crystal, space group, case, method, remark, result
L10 AgAu, P4/mmm, -, DFT-r2SCAN, -, V_zz(Au) 5.87 ×10²¹ V/m²; EFG asymmetry parameter η at the Au site 0.00; unsigned quadrupole coupling constant (QCC) of Au 77.7 MHz; Au NQR frequency ν_NQR (highest line) 38.8 MHz
MnCu4Au5, P4/mmm, -, r²SCAN + SOC, -, magnetocrystalline anisotropy coefficient -0.76 MJ/m³; magnetic anisotropy energy (MAE) -0.71 meV per magnetic atom
TiNbAu, P21/m, -, DFT-r2SCAN, -, V_zz(Au) 14.0 ×10²¹ V/m²; EFG asymmetry parameter η at the Au site 0.04; unsigned quadrupole coupling constant (QCC) of Au 186 MHz; Au NQR frequency ν_NQR (highest line) 92.9 MHz
Ba2BiInS5, Cmc21, -, HSE06 + SOC, -, undoped electrical conductivity over relaxation time at 900 K 2.6e-05 ×10¹⁸ per Ω m s
PuAuAs2, P4/nmm, -, DFT-r2SCAN, -, occupied As 4s band centre relative to E_F -10.79 eV; 4p-projected electron count per As site in the occupied bands 3.4; occupied As 4p band centre relative to E_F -2.93 eV
Pt6AgAuB2, P6/mmm, 197Au nuclear gamma resonance (NGR) spectrum, DFT-r2SCAN, -, QS(Au) 0.61 mm/s; V_zz(Au) 5.72 ×10²¹ V/m²; EFG asymmetry parameter η at the Au site 0.00
molybdenite (MoS2), P63/mmc, nearest-neighbor Nb_Mo–P_S pair, DFT-HSE06, -, "E_b (Fermi energy at the valence band edge, energy cost of separating the pair) -0.10 eV; E_b (neutral pair from neutral constituents, energy cost of separating the pair) -0.10 eV"
MgAu2Ga, P63/mmc, -, DFT-r2SCAN, -, V_zz(Au) -10.4 ×10²¹ V/m²; EFG asymmetry parameter η at the Au site 0.00
Y3C2, P-3m1, -, r²SCAN+rVV10, -, electronic density of states at the Fermi level N(E_F) 0.13 per eV per atom; band-structure Sommerfeld coefficient γ_band 1.55 mJ/(mol K²)
Cs2NiFe(CN)6, Fm-3m, calculated at 300 K, DFT-r2SCAN, -, phononic part of the thermal conductivity 2.2 W/m-K; isotopically pure κ_ph 2.2 W/m-K; lattice thermal conductivity at a crystallite size of 100 nm 2.1 W/m-K; phonon thermal diffusivity 1.3 mm²/s; C_v-weighted anharmonic phonon linewidth as % of frequency 2.9
film of PdSe2 (001) on Sc2O2S (0001), -, -, r²SCAN+rVV10 with HSE06 band edges, -, E_c(film) - E_c(substrate) -2.02 eV
Cr2CoIr, Pmm2, -, DFT-r2SCAN, -, V_zz(Ir) -9.35 ×10²¹ V/m²; EFG asymmetry parameter η at the Ir site 0.90
LaPdAuAl2, P4/nmm, 197Au nuclear gamma resonance (NGR) spectrum, DFT-r2SCAN, -, QS(Au) 0.64 mm/s; V_zz(Au) 6.03 ×10²¹ V/m²; EFG asymmetry parameter η at the Au site 0.00
CsCrW2O8, P-3m1, -, r²SCAN + SOC, -, magnetocrystalline anisotropy coefficient 0.29 MJ/m³; magnetic anisotropy energy (MAE) 0.42 meV per magnetic atom
CsCoUS3, Cmcm, -, r²SCAN+rVV10, -, 5p-projected electron count per Cs site in the occupied bands 6.0; occupied Cs 5p band centre relative to E_F -9.35 eV; 3d-projected electron count per Co site in the occupied bands 7.6; occupied Co 3d band centre relative to E_F -2.53 eV; 6d-projected electron count per U site in the occupied bands 2.5; 5f-projected electron count per U site in the occupied bands 3.0
PrOs2B2, Fddd, 189Os nuclear gamma resonance (NGR) spectrum, DFT-r2SCAN, -, quadrupolar coupling constant at the Os nucleus 24.76 mm/s; V_zz(Os) 34.8 ×10²¹ V/m²; EFG asymmetry parameter η at the Os site 0.49
CuHg2TeO6, C2/m, -, r²SCAN+U, -, unsigned quadrupole coupling constant (QCC) of Hg 213 MHz; Hg NQR frequency ν_NQR (highest line) 109 MHz
Cd2SeTe (001)/Cd interface, -, -, r²SCAN with HSE06 band edges, this method failed a lab check: a barrier's change between two contacts on one III–V crystal; this method failed a lab check: a barrier's change between two nitrides or other such compounds on Si or Ge, electron injection barrier -0.16 eV
FeRh3Al4, P4/mmm, -, r²SCAN + SOC, -, magnetocrystalline anisotropy coefficient -0.12 MJ/m³; magnetic anisotropy energy (MAE) -0.076 meV per magnetic atom
ordered Sc0.25Ga0.75N, Cm, "point defect Ga_N, Wyckoff site 2a, (x, y, z) = (0.31, 0, 0.3), atomic chemical potentials minimizing the defect formation energy", r²SCAN with HSE06 band edges, further charges may be stable, formation energy E_f of the defect with charge +4 for a Fermi level at the top of the valence band -2.34 eV; formation energy E_f of the defect with charge +3 for a Fermi level at the top of the valence band -1.04 eV; formation energy E_f of the defect with charge +2 for a Fermi level at the top of the valence band 0.38 eV
Sc3CoNi2, Cmmm, -, r²SCAN + SOC, -, magnetocrystalline anisotropy coefficient 0.0011 MJ/m³; magnetic anisotropy energy (MAE) 0.0006 meV per magnetic atom
amorphous Ti0.9Si0.1O2 deposited on GaN, -, -, DFT-r2SCAN, a learned potential made the glass, insulator density 2.977 g/cm³; optical dielectric constant of the insulator 4.015
Cu3GeO2(PO4)2, P21/m, calculated at 300 K, DFT-r2SCAN, -, frequency below which phonons contribute 90% of κ_L 195 1/cm
Sm(IO3)3, P21/c, "point defect O_i, equilibrated with the crystal's decomposition phases", r²SCAN with HSE06 band edges, further charges may be stable, formation energy E_f of the defect with charge +2 for a Fermi level at the top of the valence band -1.52 eV; formation energy E_f of the defect with charge +1 for a Fermi level at the top of the valence band 0.30 eV
SrGe3S4, Pm, -, DFT-r2SCAN, -, vib. free energy (200 K) 8 meV atom⁻¹
Bi2MnRhO8, Cmmm, -, DFT-r2SCAN, -, Ranganathan–Ostoja-Starzewski anisotropy index 2.6
TiPd4Pt, C2/m, -, DFT-r2SCAN, -, V_zz(Pt) 17.8 ×10²¹ V/m²; EFG asymmetry parameter η at the Pt site 0.29
Ba5Ge2As, I4/mcm, -, DFT-r2SCAN, -, NN Ge–Ge separation 2.66 Å; shortest Ba–Ge bond length 3.42 Å; shortest Ba–As bond length 3.61 Å
Au2GeTe3, Cmc21, 197Au Mössbauer spectrum, r²SCAN+rVV10, -, QS(Au) 0.88 mm/s; V_zz(Au) 7.91 ×10²¹ V/m²; EFG asymmetry parameter η at the Au site 0.54
Sr3Ir2O9, R-3c, -, DFT-r2SCAN, -, V_zz(Ir) 0.83 ×10²¹ V/m²; EFG asymmetry parameter η at the Ir site 0.00
In2Cr2TiS6, C2/m, -, r²SCAN + SOC, -, μ_orb of Cr (spins ∥ [0.97 1 −0.71]) -0.017 Bohr magnetons; μ_orb of Cr (spins ∥ [1 −0.18 0.46]) -0.016 Bohr magnetons
Na3ZrV2S6, C2/m, -, DFT-HSE06, -, calculated electronic band gap 1.26 eV